| Crystal | Symmetry | Theory | Assured HSE06 complexity factor for holes | Assured valence-band density of states effective mass at the HSE06 level [mₑ] |
|---|---|---|---|---|
| hexagonal BaH2 | No. 194 | a calculation of masses (PBEsol's bands fitted to HSE06's, with spin-orbit coupling) | 1.2 | 0.38 |
| WO2 | P63/mmc | a calculation of masses (PBEsol's bands fitted to HSE06's, with spin-orbit coupling) | 1.3 | 0.54 |
| Cl2Zr | No. 194 | a calculation of masses (PBEsol's bands fitted to HSE06's, with spin-orbit coupling) | 3.6 | 1.50 |